Simulation summary

## Ga-site-doped InGaZnO4 (R3m, W/(W + Ga) = 4 at.%, N_W = 4.9×10²⁰ cm⁻³), Ga/Zn layer-ordered crystal, charge-neutral dopants repeated periodically, cell at the pristine-host r2SCAN lattice, dopant site 3m, spin-orbit omitted
DFT-r2SCAN results
remark: not checked against measurements; another form is close in energy, and other methods may prefer it
second-lowest majority-spin W d conduction-band level, mean energy above the VBM: 3.61 eV
bottom of the second-lowest majority-spin W d level in the conduction band above the valence band edge: 3.47 eV
top of the second-lowest majority-spin W d level in the conduction band above the valence band edge: 3.71 eV
filling of the second-lowest majority-channel W d resonance in the conduction band: 0.0 %
localisation on W of the next-to-lowest majority-spin W d level in the conduction band: 52 %

## 4H-SiC(0001), with one OH on each top Si atom, reaction O-H* + WF6 → O-WF5* + HF (first ligand exchange), 0.98 nm² cell
transition-state theory on HSE06-D3(BJ)//r²SCAN+rVV10 results
remark: r2SCAN+rVV10 missed its lab check on barriers; a lower path may exist; on the hexagonally stacked one of this polytype's two terraces
log10 of the reaction rate per free site in s⁻¹ from the gas at 1 Torr and 100 °C: -8.3
log10 of the reaction rate per free site in s⁻¹ from the gas at 1 Torr and 200 °C: -6.6
log10 of the reaction rate per free site in s⁻¹ from the gas at 1 Torr and 300 °C: -5.4
log10 of the reaction rate per free site in s⁻¹ from the gas at 1 Torr and 400 °C: -4.6
log10 k_ads→TS (k in s⁻¹) at 100 °C: -1.4
log10 k_ads→TS (k in s⁻¹) at 200 °C: 1.1

## HfZrO4 in Pc, Ta on Hf's site next to Y on Zr's site, polar orthorhombic phase, Hf and Zr in alternate (001) planes, charge -1, spin 1/2, about C1 symmetry, nucleus: O with 1 Ta at 2.14 Å, 2 Zr at 2.14 to 2.28 Å and 1 Hf at 2.22 Å, 2.14 Å from the atom with the most spin
PBEsol on HSE06 geometries results
¹⁷O isotropic hyperfine coupling constant: 1.62 MHz
¹⁷O dipolar hyperfine coupling T (A∥ = a_iso + 2T): -2.91 MHz
¹⁷O quadrupolar coupling constant C_Q: 0.98 MHz
spin density integrated over the atom's Voronoi cell: 0.036 electrons

## amorphous indium gallium zinc oxide with an atomic ratio of In:Ga:Zn = 1:2:1, In atom (neighbours O at 2.11, 2.11, 2.12, 2.14, 2.20 and 2.38 Å; nearest metal Zn at 3.03 Å), quenched, defect-free, sample ID 7
DFT-r2SCAN results
remark: not checked against measurements; a learned potential made the glass
initial-state In 1s core-level binding energy shift relative to the In average in the defect-free film: -0.47 eV

## amorphous Ga-Zn oxide (Ga:Zn = 1:5), Zn atom (bonded to 4 O at 1.95 to 2.05 Å), defect-free, quenched sample 4
r²SCAN with semicore states results
remark: such values missed their lab check; a learned potential made the glass
⁶⁷Zn C_Q: -15.4 MHz

## amorphous In-Ga-Zn oxide (In:Ga:Zn = 3:1:1), O atom (bonded to 2 In and 1 Zn; 3.30 Å from the defect) at interstitial H (charge +1; as a hydroxyl; nearest metals In at 2.6 Å, Ga at 2.7 Å, In at 2.7 Å, In at 2.8 Å and In at 2.8 Å)
DFT-r2SCAN results
remark: not checked against measurements; a learned potential made the glass; without the cell's charged background, about 0.2 eV higher per unit of positive charge; with the core hole its sign may differ
initial-state O 1s core-level binding energy shift relative to the O average in the defect-free film: 0.12 eV
initial-state O 1s core-level binding energy shift relative to the same atom in the defect-free structure: 0.07 eV

## amorphous Al2O3 with 0.9 HBr nm⁻² adsorbed on the clean surface, 1.11 nm^2 surface supercell
r²SCAN+rVV10 results
remark: a rebuilt layer, which a real surface needn't reach; one patch of a glass that a learned potential made
Q_Bader (mean) of added Br bound to 1 Al: -0.82 e
mean Br-Al bond length for added Br bonded to 1 Al: 2.260 Å

## AlH3(N(CH3)3) adsorbed on Al/Rh-terminated RhAl(110) precovered with 5.9 Cl per nm², 1.01 nm² cell
optB88-vdW//rev-vdW-DF2 results
remark: the same calculation in rev-vdW-DF2 missed its lab check on clean surfaces; the layer rearranges into a higher form than its reference, and a lower one may exist; it may split as it lands
change in adsorption energy relative to the clean surface (positive = weaker binding): 0.19 eV

## amorphous Ga-Zn oxide (Ga:Zn = 2:1), O atom (bonded to 1 Ga and 2 Zn at 1.82 to 2.00 Å), defect-free, quenched sample 7
LAK on r²SCAN geometries results
remark: such values missed their lab check; a learned potential made the glass
¹⁷O quadrupolar coupling constant C_Q: -3.48 MHz

## GaAl7N8 in Cm, monoclinic, Pt_Ga, ordered alloy
DFT-HSE06 results
shortest Pt–N separation, defect charge +2: 1.97 Å
off-center distance of the Pt dopant, charge state +2: 0.16 Å
shortest Pt–N separation, defect charge +1: 2.01 Å
off-center distance of the Pt dopant, charge state +1: 0.10 Å
shortest Pt–N separation, defect charge 0: 2.08 Å
off-center distance of the Pt dopant, charge state 0: 0.03 Å

## A-lanthanum sesquioxide, Cu_La, charge +1, spin 1/2, about C1 symmetry, nucleus: La with 7 O at 2.33 to 2.78 Å, 2.78 Å from the atom with the most spin
r²SCAN on HSE06 geometries results
remark: a lower, rearranged state exists; the isotropic part lacks core polarization
¹³⁹La isotropic hyperfine coupling constant: -13.2 MHz
lanthanum-139 axial hyperfine parameter b (with A∥ = a + 2b): -1.19 MHz

## (0001) face of ruthenium with 25% of its hcp hollows filled by oxygen in a 2×2 superstructure, F atom (in F5W; bonded to W, and to Ru of the surface; one of 2 alike) of the adsorbed product of the step WF6 → WF5* + F*, adsorbed at a surface density of 0.99 × 10¹⁴ per cm²
PBEsol ΔSCF on r²SCAN+rVV10 geometries results
remark: not checked against measurements; the product may have lower forms
ΔBE(F 1s) vs. F bonded to W in WF6(g) (adsorbate-free surface work function Φ added): -3.34 eV

## tantalum(III) nitride in P-62m, hexagonal, vacancy-mediated migration of Mg, Ta-site substitutional–vacancy pair, vacancy also on the Ta site
RPBE on r²SCAN geometries results
remark: not checked against measurements; may not be converged with the cell's size
impurity–vacancy binding energy (positive if attractive): -0.42 eV

## layered hexagonal phase of Al0.75Sc0.25N containing magnesium at 4.17% and silicon at 4.17% of the cation sites, constrained to stay flat, zero pressure, one Al32Sc12Si2Mg2N48 SQS
DFT-r2SCAN results
remark: not checked against measurements
cell length a: 3.402 Å
c: 4.251 Å

## SiH3CH3(ads) → CH3(ads) + SiH3(ads) on the Si-terminated (111) surface of NiSi2 at a PF3 precoverage of 1.7 nm⁻², cell cross-section 1.15 nm^2
rev-vdW-DF2 results
remark: this method missed its lab check on clean surfaces' barriers; an adsorbed state may be short-lived
E_a of the reverse step, with the products adsorbed apart as the reference: 2.51 eV

## the reaction Al(CH3)(Cp)* → Al(CH3)* + (Cp)* on Al/Ru-terminated RuAl(110)
harmonic transition-state theory on optB88-vdW//rev-vdW-DF2 results
remark: the same calculation in rev-vdW-DF2 missed its lab check on barriers
log10 of the reverse rate constant in s⁻¹ at 300 °C, per site at unit coverages: 8.5

## amorphous indium-zinc oxide (1:3 In:Zn), Zn atom (bonded to 4 O; 3.91 Å from the defect) at an O vacancy holding one H (charge -1; as H on metal; the missing O was bonded to 1 In and 3 Zn; nearest metals In at 1.7 Å, Zn at 1.9 Å, Zn at 2.0 Å, Zn at 2.2 Å and Zn at 3.1 Å)
HSE06 on r²SCAN geometries results
remark: such values missed their lab check; a learned potential made the glass; it may ionize in a larger cell; metals trap two of the electrons, and in HSE06 such forms are almost never as stable as charge +1
⁶⁷Zn C_Q: 13.2 MHz

## amorphous indium-zinc oxide (1:2 In:Zn), O atom (bonded to 1 In and 3 Zn at 1.95 to 2.27 Å), quenched, defect-free, sample ID 3
r²SCAN with semicore states results
remark: such values missed their lab check; a learned potential made the glass
¹⁷O quadrupolar coupling constant C_Q: -2.40 MHz

## InAl3As4 in P-43m, cubic, Au_In, ordered alloy
DD-RSH-CAM results
emission bandwidth at 300 K for hole capture by a center of charge -2: 0.23 eV

## initially bare Au(100), after adsorbing 5.9 S per nm², reaction H2S(g) → S(surface) + H2(g), 1.34 nm² cell
rev-vdW-DF2//r²SCAN+rVV10 results
remark: r2SCAN+rVV10 missed its lab check; a rebuilt layer, which a real surface needn't reach
mean reaction energy between zero coverage and this coverage: -0.41 eV

## MoCl5 adsorbed on Si-terminated Mo3Si(110) precovered with 14.8 H per nm², 1.35 nm² cell
RPBE//rev-vdW-DF2 results
remark: the same calculation in rev-vdW-DF2 missed its lab check on clean surfaces; the layer rearranges into a higher form than its reference, and a lower one may exist; it may split as it lands
change in adsorption energy relative to the clean surface (positive = weaker binding): 0.67 eV

## vanadium aluminium carbide in P6_3/mmc, hexagonal, B trapped at a vacancy of V, B coordinated by 3 C
DFT-r2SCAN results
minimum B-C distance: 1.61 Å
off-centre distance of boron from the closest ideal vanadium site (vacated): 0.85 Å

## one Cs atom on suspended single-layer 1H-NbS2 with two vertically aligned S vacancies, one per face, at the top of the penetration barrier
rev-vdW-DF2 results
vertical distance from the sheet midplane: 0.06 Å
Bader partial charge of cesium: 0.65 e
Cs magnetic moment (Hirshfeld): 0.00 μ_B
total spin magnetic moment: 0.0 μ_B
minimum Cs–Nb distance: 2.91 Å
minimum Cs–S distance: 3.13 Å

## shorted metal-ferroelectric-metal structure of Pca2_1 Hf0.5Zr0.5O2(001) with Ti-terminated TiN(111) as top and bottom electrodes, 8 cation planes thick, ordered alloy, rock-salt TiN strained to fit the film, single domain, polarization counted from cubic fluorite, with Si in place of all the outermost cations at its top interface, polarized away from the top interface
PBEsol on r²SCAN+rVV10 geometries results
remark: the same calculation in HSE06 missed its lab check; an interface reacted; the film became distorted at an interface
electron barrier height for polarization directed away from the interface: 1.37 eV
electron barrier height for polarization directed toward the interface: 0.24 eV
depth of the valence-band maximum below the electrode Fermi level (P away from the interface): 2.67 eV
hole injection barrier at the electrode to which the polarization points: 3.81 eV

## tetragonal strontium titanium trioxide, Re_Ti, charge +2, spin 1/2, about C1 symmetry, nucleus: O with 1 Re at 1.95 Å, 1 Ti at 2.02 Å and 2 Sr at 2.72 to 2.74 Å, 1.95 Å from the atom with the most spin
DD-PBE0 on HSE06 geometries results
remark: some of the distortion may be the host's own
¹⁷O isotropic hyperfine coupling constant: -1.88 MHz
¹⁷O dipolar hyperfine coupling T (A∥ = a_iso + 2T): -10.5 MHz
¹⁷O quadrupolar coupling constant C_Q: -2.87 MHz
spin density integrated over the atom's Voronoi cell: 0.070 electrons

## amorphous indium gallium zinc oxide with an atomic ratio of In:Ga:Zn = 1:4:1, O atom (bonded to 3 Ga and 1 Zn; to 3 Ga and 2 Zn without the defect; 3.64 Å from the defect) at an O vacancy holding one H (charge -1; as H on metal; the missing O was bonded to 1 In, 2 Ga and 1 Zn; nearest metals Ga at 1.7 Å, Zn at 2.1 Å, In at 2.3 Å, Ga at 2.6 Å and Ga at 3.4 Å)
HSE06 on r²SCAN geometries results
remark: such values missed their lab check; a learned potential made the glass; metals trap two of the electrons, and in HSE06 such forms are almost never as stable as charge +1; includes a lasting rearrangement of the glass
¹⁷O quadrupolar coupling constant C_Q: 3.10 MHz

## β-Ga2O3 in C2/m, vacancy of O next to a vacancy of O, charge +1, spin 1/2, on the O site with 3 Ga at a mean 1.91 Å and the O site with 3 Ga at a mean 1.87 Å, about C1 symmetry, nucleus: Ga with 2 O at 1.90 to 1.92 Å and 1 Ga at 2.56 Å, with the most spin
DFT-HSE06 results
remark: this charge is never the stable one; the isotropic part lacks core polarization
gallium-69 hyperfine parameter along the principal axis of weakest coupling: 240 MHz
⁶⁹Ga principal hyperfine coupling constant (second largest in magnitude): 251 MHz
gallium-69 hyperfine parameter along the principal axis of strongest coupling: 447 MHz

## single-silanol-terminated (101) surface of α-cristobalite SiO2 with a hydroxyl density of 4.9 nm⁻², etch step (*O)3SiCl + HCl(g) + H2O(g) → (*O)2SiCl2 + *OH + H2O(g) (HCl breaking the Si-O back bond, with H2O as the proton's relay), supercell cross-section 1.63 nm²
RPBE//r²SCAN+rVV10 results
remark: not checked against measurements; a better way to the gas may need less
E_des of the gaseous product: -0.10 eV

## SiH3 on Cl-precovered (7.2 Cl/nm²) Ru/Si-terminated CsCl-type RuSi(110), cell cross-section 0.97 nm^2
r²SCAN+rVV10//rev-vdW-DF2 results
remark: the same calculation in rev-vdW-DF2 missed its lab check on clean surfaces
E_f (vs. SiH4(g), H2(g)): -0.87 eV
change in adsorption energy relative to the clean surface (positive = weaker binding): 0.59 eV

## the reaction CH3CH(CH3)OH* → CH3C(CH3)OH* + H* on Mo(110) precovered with 5.3 I per nm², 1.12 nm² cell
harmonic transition-state theory on RPBE//rev-vdW-DF2 results
remark: the layer rearranges into a higher form than its reference, and a lower one may exist; may be too fast, as any rise to the separated fragments isn't counted; the reactant is unbound in this method, so this means little
log10 of the forward rate coefficient in s⁻¹ at 200 °C: -8.4
log10 of the forward rate coefficient in s⁻¹ at 300 °C: -4.8
log10 of the forward rate coefficient in s⁻¹ at 400 °C: -2.2

## monoclinic zirconium(IV) oxide in P2_1/c, monoclinic, nearest-neighbor Si_Zr–Hf_Zr pair, charge -1, C1 symmetry, atom: the defect's Si, with 3 O as neighbours
DFT-r2SCAN results
highest local vibrational mode (LVM) frequency with only this atom allowed to move: 576 1/cm
single-atom vibrational frequency along the axis of intermediate stiffness with all other atoms frozen: 500 1/cm
lowest principal Einstein frequency of the atom with the rest of the lattice held fixed: 447 1/cm

## amorphous In2O3, O atom (of a hydroxyl; neighbours In at 2.22 Å (which has 6 O), In at 2.24 Å (4 O), In at 2.46 Å (6 O); H at 1.004 Å; 1.0 Å from the defect) at interstitial H (charge -1; as a hydroxyl; nearest metals In at 2.5 Å, In at 2.6 Å, In at 2.7 Å, In at 2.8 Å and In at 2.9 Å)
LAK ΔSCF on r²SCAN geometries results
remark: a learned potential made the glass; it may ionize in a larger cell; metals trap two of the electrons, and in HSE06 such forms are almost never as stable as charge +1; includes a lasting rearrangement of the glass; without the cell's charged background, about 0.2 eV higher per unit of positive charge
O 1s chemical shift in binding energy, referenced to the average of all O sites in the defect-free film: 1.58 eV